DFT results

With r²SCAN, we obtain for a free-standing (110) slab, 1.21 nm thick, of cubic Rh (elemental rhodium) (Fm-3m) (9 atomic layers, with 9.8 N atoms/nm² adsorbed in an ordered layer on the top face, 300 K, current along [1-10]) (remark: not checked against measurements; magnetic here, unlike the bulk, perhaps spuriously; functionals differ widely on its moments) a ballistic conductance per width of 22.8 G₀/nm, a ballistic conductance per cross-sectional area of 1.46 ×10¹⁵ S/m², a ratio to the bulk's ballistic conductance per area of 0.631, a ratio to the bulk's conductivity (at the same constant relaxation time) of 0.394, a share of the ballistic conductance in the majority spin channel of 52 % and a ratio to the clean film's ballistic conductance (along the same crystal direction) of 0.875. Calculations on a free-standing (110) slab, 0.88 nm thick, of tetragonal Al3Os2 (I4/mmm) (4 atomic layers, 300 K, current along [1-10]) with PBEsol + non-self-consistent spin-orbit coupling on rescaled r2SCAN geometries (remark: not checked against measurements) yield a ballistic conductance per width (Fermi level shifted by -0.2 eV) of 6.31 G₀/nm, a ballistic conductance per width (Fermi level shifted by -0.1 eV) of 6.91 G₀/nm, a ballistic conductance per width (Fermi level shifted by +0.1 eV) of 4.82 G₀/nm and a ballistic conductance per width (Fermi level shifted by +0.2 eV) of 4.25 G₀/nm. With r²SCAN, we obtain for a free-standing (001) slab, 0.66 nm thick, of tetragonal Al3Hf (I4/mmm) (D022 structure, 3 atomic layers, both faces Al-terminated, 300 K, current along [110]) (remark: not checked against measurements) a ballistic conductance per width of 5.14 G₀/nm, a ballistic conductance per cross-sectional area of 0.600 ×10¹⁵ S/m², a ratio to the bulk's ballistic conductance per area of 1.29 and a ratio to the bulk's conductivity (at the same constant relaxation time) of 0.913. Calculations on a free-standing (10-11) slab, 1.05 nm thick, of hexagonal Re (rhenium) (P63/mmc) (10 atomic layers, both faces Re-terminated and cut 0.35 Å above the next layer, 300 K, current along [1-210]) with PBEsol + non-self-consistent spin-orbit coupling on rescaled r2SCAN geometries (remark: not checked against measurements) yield a ballistic conductance per width (Fermi level shifted by -0.2 eV) of 12.8 G₀/nm, a ballistic conductance per width (Fermi level shifted by -0.1 eV) of 12.7 G₀/nm, a ballistic conductance per width (Fermi level shifted by +0.1 eV) of 13.3 G₀/nm and a ballistic conductance per width (Fermi level shifted by +0.2 eV) of 14.5 G₀/nm.